ordered Hf0.5Zr0.5S3 (Pm) by HSE06+D3 → formation energy -1.42 eV/atom
BaPdBr6 (R-3) by rev-vdW-DF2 → formation energy -0.99 eV/atom
GeSi9 (I-4m2) by hybrid DFT (HSE06) → formation energy 0.01 eV/atom
Rh2UO6 (P-31m) by DFT (r2SCAN) → formation energy -1.94 eV/atom
Y3H4O2 (I4/mmm) by DFT (PBE) → formation energy -1.69 eV/atom
LaScO3 (lanthanum scandate) (R3c) by DFT (r2SCAN) → formation energy -3.81 eV/atom
VCoGe (F-43m) by DFT (r2SCAN) → formation energy -0.38 eV/atom
zirconium tin carbide MAX phase (P63/mmc) by DFT (r2SCAN) → formation energy -0.88 eV/atom